DFT results

Task: estimate the PET-OMat-S (machine-learned potential) result for tetragonal CuTa₃ (#123).
Answer: lowest ω_opt(Γ) (< 0 if imaginary) 96.66 cm^-1

Q: What does GGA-PBEsol give for tetragonal GaIn₅Rh₄Ru₂ (#107)?
A: The lowest ω_opt(Γ) (< 0 if imaginary) is 73.79 cm^-1.

Task: estimate the PET-MAD-S 1.6 (machine-learned potential) result for Ga3BN2As2 (Cm).
Answer: lowest ω_opt(Γ) (< 0 if imaginary) 101.9 cm^-1

Task: estimate the GGA-PBEsol result for rhombohedral ZrHfSiP (#160).
Answer: lowest ω_opt(Γ) (< 0 if imaginary) 147.5 cm^-1, phonon resistivity ρph perpendicular to c at T = 300 K 73.59 uOhm cm, phonon-limited resistivity along the c axis at 300 K 46.32 uOhm cm, λ 0.699 and average distance an electron travels between collisions at 300 K 2.362 nm

Q: What does PET-MAD-S 1.6 (machine-learned potential) give for CuSiP2 (I-42d)?
A: The lowest ω_opt(Γ) (< 0 if imaginary) is 114.8 cm^-1.

Task: estimate the GGA-PBEsol result for rhombohedral Zn₄CdS₃Te₂ (#160) (+1.5% (112̄0) biaxial strain).
Answer: lowest ω_opt(Γ) (< 0 if imaginary) 28.39 cm^-1

Q: What does PET-OMAD-S (machine-learned potential) give for tetragonal Rh₂LaB₂N (#139)?
A: The lowest ω_opt(Γ) (< 0 if imaginary) is 56.99 cm^-1.

Task: estimate the PET-MAD-S 1.6 (machine-learned potential) result for trigonal Zn₂HgSSe₂ (#156).
Answer: lowest ω_opt(Γ) (< 0 if imaginary) 26.60 cm^-1

Task: estimate the GGA-PBEsol result for In4GaP3As2 (R3m) (+3% uniaxial strain along [11-20]).
Answer: lowest ω_opt(Γ) (< 0 if imaginary) 32.76 cm^-1

Q: What does r²SCAN give for Na3Hg2In3Te8 (P-4)?
A: The lowest ω_opt(Γ) (< 0 if imaginary) is 11.06 cm^-1.

Task: estimate the r²SCAN result for monoclinic AlSbO₄ (#4).
Answer: lowest ω_opt(Γ) (< 0 if imaginary) -30.30 cm^-1

Task: estimate the r²SCAN result for monoclinic MgB₂SeS₃ (#8) (+0.75% (100) biaxial strain).
Answer: lowest ω_opt(Γ) (< 0 if imaginary) 86.84 cm^-1

Task: estimate the HSE06+D3 result for GeIBr2 (C2/m) (at 8 GPa).
Answer: lowest ω_opt(Γ) (< 0 if imaginary) 41.40 cm^-1

Q: What does r²SCAN give for L12 Pt₃Cr (+1.5% biaxial strain in (001), no Poisson relaxation)?
A: The lowest ω_opt(Γ) (< 0 if imaginary) is 109.1 cm^-1.

Task: estimate the GGA-PBEsol result for monoclinic WO₃ (#14) (-1% uniaxial strain parallel to [100]).
Answer: lowest ω_opt(Γ) (< 0 if imaginary) 29.74 cm^-1

Task: estimate the HISS result for hexagonal ZnBaGe (#194) (keeping the CaZnGe lattice).
Answer: lowest ω_opt(Γ) (< 0 if imaginary) 38.67 cm^-1